Simulation summary

A two-dimensional (2D) nanosheet of rhombohedral SnHgSe<sub>2</sub> [R3m] (number of layers: 1) was studied in rVV10 (remark: doubtful), where its electron affinity (EA) equals 4.75 eV.